Computed values

* (111)-oriented silicon in which every top surface atom carries one H atom, etch step (*Si)3Si• + Br2(g) → (*Si)3SiBr + Br(g) (the dangling bond taking Br from Br2), in-plane cell area of 1.15 nm²: r2SCAN+rVV10 length of the new silicon–bromine bond in the reaction product 2.26 angstrom